Computed values

* La2AsBi [R-3m]: DFT (PBEsol) density of states within about 0.2 eV of the Fermi energy 0.184 states/eV per atom, average electron speed at the Fermi level 4.621 10⁵ m/s, Voigt–Reuss–Hill shear modulus 33.30 GPa, E_VRH 84.57 GPa, C11 101.7 GPa, C12 33.07 GPa
* CdHgZn4S6 (cadmium mercury zinc sulfide) [P3m1], neutral H interstitial (H_i), 36-atom cell: r2SCAN meta-GGA (remark: doubtful: the moment doesn't fit the electron count, so bands are partly filled on this k-mesh) total spin moment per cell 0.881 Bohr magnetons, largest atomic spin magnetic moment 0.164 Bohr magnetons
* Cu2CdGeTe4 [I-42m], Pb substituting for Cu, 1 in 8: DFT (PBEsol) theoretical largest gap near EF 0.376 eV, theoretical energy separation between the highest filled and lowest empty states 0.000 eV
* Ru3Co2Ni [P3m1], (11-20) surface, 3.9 Å film: r2SCAN meta-GGA E_surf 2.82 J/m²
* AmCl3 (americium(III) chloride) [P63/m], (0001)-oriented surface, 8.2 Å film: r2SCAN meta-GGA electron affinity 6.06 eV
* BaAl2Sn2 intermetallic [I4/mmm], neutral vacant Al site (Va_Al), 25-atom cell, from the pure elements: PET-OMat-S (machine-learned potential) formation energy 0.07 eV
* Pd15AuIn4 intermetallic [P4/mmm], neutral vacant In site (Va_In) (site 1 of 2), 40-atom cell: r2SCAN meta-GGA average nearest-neighbor outward relaxation at the defect site -0.052 Å, largest atomic shift in the host crystal 0.105 Å
* Hf6N5 (hafnium nitride) [C2/m], neutral Hf self-interstitial (Hf_i), 33-atom cell: r2SCAN meta-GGA density of states within about 0.4 eV of the Fermi energy 0.351 states/eV per atom
* Bi2SSeI2, Br substituting for I (site 2 of 2) in a sheet, 1 in 12: SevenNet-0 (machine-learned potential) substitution energy -0.37 eV
* IrCoGe2 (iridium cobalt germanide) [P4/mmm], (110)-oriented surface, 6.2 Å film: DFT-LDA density of states within about 0.2 eV of the Fermi energy 0.987 states/eV per atom, spin polarization ratio near the Fermi energy -9.29 %, largest atomic spin magnetic moment 0.250 Bohr magnetons
* Sr2CuP2O8 [C2/m], (001) surface, 6.3 Å film: optB88-vdW (remark: not the ground state; doubtful: it includes the strain energy of another functional's geometry) E_surf 0.57 J/m²
* Ti4Co3IrAs4 [P-43m]: HSE06 hybrid DFT Debye temperature (elastic) 463.7 K
* Zr3N2 (zirconium nitride) [R3m], neutral vacant N site (Va_N) (site 2 of 2), 35-atom cell: HSE06 hybrid DFT density of states within about 0.4 eV of the Fermi energy 0.444 states/eV per atom
* La2RhAu3Zn4 intermetallic [P-4m2], neutral vacant Zn site (Va_Zn) (site 1 of 3), 30-atom cell: r2SCAN meta-GGA average nearest-neighbor outward relaxation at the defect site -0.037 Å, largest atomic shift in the host crystal 0.048 Å
* Ca2Al3 intermetallic [Fdd2], (100)-oriented surface, 5.1 Å film: r²SCAN+D4 E_surf 0.92 J/m²
* MgGeO3 (magnesium metagermanate), (110) surface slab, about 8 Å thick, with S for the outermost O: DFT (PBEsol) electron affinity 5.22 eV
* YNiCuZn intermetallic [R3m], neutral vacant Zn site (Va_Zn), 32-atom cell: r2SCAN meta-GGA average nearest-neighbor outward relaxation at the defect site -0.077 Å, largest atomic shift in the host crystal 0.080 Å
* Ag2SiS3 [Cmc21], Sn substituting for Si, 1 in 6: HSE06 hybrid DFT theoretical largest gap near EF 2.081 eV, theoretical energy separation between the highest filled and lowest empty states 2.081 eV
* Mo2Se3Te [P3m1], neutral Mo antisite on the Se site (Mo_Se) (site 2 of 3), 24-atom cell: r²SCAN+rVV10 average nearest-neighbor outward relaxation at the defect site -0.114 Å, largest atomic shift in the host crystal 0.117 Å
* InGa2AlAs4 [Amm2], Be substituting for Al, 1 in 4: r2SCAN meta-GGA a-axis length 4.056 Å, length of lattice vector b 8.143 Å, c lattice constant 11.50 Å, average bond length at the dopant site (4 nearest neighbors) 2.320 Å, ΔV/V (per-atom volumes) -1.759 %
* Bi2OS2 [Cmc21]: mBJ strong-absorption edge at α = 10 × 10⁴ cm⁻¹ 2.716 eV, optical reflectance for 589 nm light 30.21 %, refractive index at 589 nm 3.441, extinction coefficient k at 589 nm 0.001, refractive index at 193 nm 1.286, extinction coefficient k at 193 nm 2.017
* La2Pt3AgSi4 (lanthanum platinum silver silicide) [P-4m2], neutral vacant Si site (Va_Si) (site 1 of 3), 40-atom cell: HSE06 hybrid DFT density of states within about 0.4 eV of the Fermi energy 0.366 states/eV per atom
* V2Ru [Cmcm], (001) surface, 10.5 Å film: DFT (PBEsol) density of states within about 0.2 eV of the Fermi energy 1.039 states/eV per atom
* YCr2CoC (yttrium chromium cobalt carbide) [P4/mmm]: PET-OMat-S (machine-learned potential) atomic volume 13.0 A^3/atom